Calculated properties

At the r2SCAN level, AgAuS4Y2 (space group #187) (remark: signs depend on the cell's orientation) shows a second-order non-linear optical coefficient d22 of 0.41 pm/V.